| Crystal | Symmetry | Theory | Result |
|---|---|---|---|
| RbAuI3 | C2/m | r2SCAN+rVV10 | b-axis hole effective mass 0.25 m₀; hole effective mass m_h* at 6° from [001] 0.36 m₀; m_h* (6° from a*) 3.0 m₀ |
| BaCa2LaCo | P4/mmm | DFT (r2SCAN) | shear modulus μ 16.2 GPa; Young's modulus (Y) 39.1 GPa; lateral contraction ratio ν 0.21; volumetric mass density 3.70 g/cm^3; bulk modulus 22.0 GPa; A_U 0.51 |
| CrVO3 | R3c | r2SCAN+U shifted to the HSE06 gap | long-wavelength refractive index 2.31; electronic contribution to the dielectric constant 5.32; refractive index at 589 nm 2.41; birefringence Δn at long wavelengths 0.005; Δn at 589 nm 0.011; V-number 15 |
| Y2FeIr4Ge3 | P-4m2 | DFT (r2SCAN) | number of electrons in occupied 4s states per Ge atom 1.4; occupied Ge 4s band center relative to the Fermi level -9.85 eV; number of electrons in occupied 4p states per Ge atom 2.9; occupied Ge 4p band center relative to the Fermi level -4.30 eV |